C22H24N2O6S (space group P1, No. 1) was studied in r²SCAN+rVV10, where its Pugh ratio (K/G) equals 2.46, its longitudinal speed of sound equals 3.59 km/s, its S-wave velocity V_S equals 1.84 km/s, its Debye velocity equals 2.06 km/s, its T_D equals 290 K and its minimum lattice thermal conductivity equals 0.91 W/(m K).
Within r²SCAN, BaTl2P4O12 (space group I-4, No. 82) is found to have an E(VB) − E(VB−1) of 0.47 eV.
Mn5Ca3Cl16 (space group Cm, No. 8) was studied in r²SCAN+U+rVV10, where its average volume per atom equals 24.8 Å3/atom.
BiRhLa (space group P-62m, No. 189) was studied in r²SCAN (remark: metallic, and in good metals electrons carry most of the heat), where its Pugh ratio (K/G) equals 2.83, its longitudinal speed of sound equals 3.63 km/s, its S-wave velocity V_S equals 1.78 km/s, its Debye velocity equals 2.00 km/s, its T_D equals 206 K and its minimum lattice thermal conductivity equals 0.48 W/(m K).
RuPd2Pt9 (space group P4/mmm) was studied in r²SCAN, where its density of states at the Fermi energy including spin-orbit interaction equals 1.42 per eV per atom.
Within r²SCAN, SnMg2N (space group R-3m, No. 166) is found to have a shortest Mg–N bond length of 2.12 Å and a distance between nearest tin atoms of 3.23 Å.
Within r²SCAN+U, NbMnSr2O6 (space group C2/c, No. 15) is found to have an electron effective mass of 1.20 m₀.
MoTe2Se2Br (space group P-1) was studied in r²SCAN+rVV10, where its per-atom electron population of the occupied Mo(4d) states equals 5.3, its VBM-referenced center of mass of the occupied Mo 4d partial DOS equals -2.58 eV, its per-atom electron population of the occupied Te(5s) states equals 1.9, its VBM-referenced center of mass of the occupied Te 5s partial DOS equals -10.97 eV, its per-atom electron population of the occupied Te(5p) states equals 3.7 and its VBM-referenced center of mass of the occupied Te 5p partial DOS equals -3.08 eV.
FeSbP4O14 (space group Pna21, No. 33) was studied in r²SCAN+U, where its Bader partial charge averaged over Fe sites equals 2.13 e, its Bader partial charge averaged over Sb sites equals 3.29 e, its Bader partial charge averaged over P sites equals 3.91 e and its Bader partial charge averaged over O sites equals -1.50 e.
RbInP2Se7 (space group C2) was studied in r²SCAN+rVV10, where its ΔH_f equals -0.48 eV/atom.
Within r²SCAN shifted to the HSE06 gap, In2Sr3N4 (space group C2/c, No. 15) is found to have a real part of the refractive index at 589 nm with the electric field 36° off the a axis of 2.68, a refractive index at 589 nm at 37° to the c axis of 2.81 and a n (E ∥ b, λ = 589 nm) of 2.84.
Within r²SCAN, AuCuTi4N2 (space group P-6m2, No. 187) is found to have a N quadrupolar coupling magnitude of 0.102 MHz and a max. NQR freq. (N) of 0.077 MHz.
Within r²SCAN+rVV10, GaSr2N (space group Pnma, No. 62) is found to have a V_zz(Ga) of -13.2 ×10²¹ V/m², a Ga-site field-gradient asymmetry parameter of 0.29, a Ga quadrupolar coupling magnitude of 54.8 MHz, a max. NQR freq. (Ga) of 27.8 MHz, a V_zz(N) of 2.18 ×10²¹ V/m² and a N-site field-gradient asymmetry parameter of 0.31.
Within r²SCAN+rVV10, C16H10Br2F4N2 (space group P-1) is found to have a per-atom electron population of the occupied Br(4p) states of 5.3, a VBM-referenced center of mass of the occupied Br 4p partial DOS of -1.40 eV, a per-atom electron population of the occupied F(2p) states of 5.1 and a VBM-referenced center of mass of the occupied F 2p partial DOS of -6.89 eV.
Within r²SCAN, Zn2Au3Nb (space group P4/mmm, No. 123) (remark: metallic, and in good metals electrons carry most of the heat) is found to have a Pugh ratio (K/G) of 4.04, a longitudinal speed of sound of 3.81 km/s, a S-wave velocity V_S of 1.64 km/s, a Debye velocity of 1.86 km/s, a T_D of 218 K and a minimum lattice thermal conductivity of 0.62 W/(m K).
Y2RhPt3Al4 (space group P-4m2) was studied in r²SCAN, where its per-atom electron population of the occupied Al(3p) states equals 2.2 and its occupied Al 3p band center relative to the Fermi level equals -3.43 eV.